Calculated properties

At the r2SCAN with hybrid band edges level, the a-Ge0.9Si0.1O2/4H-SiC heterojunction (remark: a learned potential made the glass) shows a hole barrier of 3.931 eV. According to r2SCAN with HSE06 band edges, crystalline Hf3WC4 on amorphous HfO2 with 4.5 O/nm² between them (remark: a learned potential made the glass; doubtful) has a hole barrier of 4.113 eV.